a C dangling bond (backed by three Si, a C adatom over a second-layer C) with added H near the interface of SiO2 on the polar faces of 4H-SiC, 0.4 Å into the amorphous SiO2 from interface 1, the Si face, (0001), of 4H-SiC against SiO2 by HSE06 hybrid DFT (remark: one site in one model; a lower structure may be missing; this method missed its lab check) -> binding energy (positive if bound) relative to interstitial H 7.0 Å into the 4H-SiC (Fermi level at mid-gap of 4H-SiC) 3.63 eV, binding energy (positive if bound) relative to interstitial H 7.0 Å into the 4H-SiC (Fermi level at the CBM of 4H-SiC) 3.43 eV